DFT results

hydroxylated α-cristobalite SiO2(101) (single silanols, 4.9 OH/nm²), band of the O-H stretch of weakly hydrogen-bonded OH bonded to Si (3 modes per cell) at the reacting site after the step O-SiMe3* + SiCl4 → O-SiCl3* + SiMe3Cl (earlier: SiMe3(NMe2) binds at O-H and loses NMe2 as HNMe2), A_cell = 1.6 nm² by rev-vdW-DF2 (remark: the product may have lower forms) → mean length of the stretching bonds 0.975 Å
Ru(0001), with a quarter layer of O in hcp hollows (2×2), band of the Ru-O stretch of O bonded to three Ru and Ti (the lower in wavenumber of 2 such; 2 modes per cell) at the reacting site after the step Ti(NMe2)4 → Ti(NMe2)3* + NMe2*, 1.0 nm² cell by r2SCAN+rVV10 (remark: the product may have lower forms) → mean length of the stretching bonds 2.091 Å, Cartesian force constant between the bond's two atoms (along the bond) 5.6 eV/Å², share of the named motion in the band 76 %